DFT results

[MACE-MPA-0 (machine-learned potential)] InMoNb14 in P4/mmm, No. 123, neutral missing niobium atom (V_Nb) (site 1 of 5), 32-atom cell, chemical potentials of the pure elements: E_form = 2.51 eV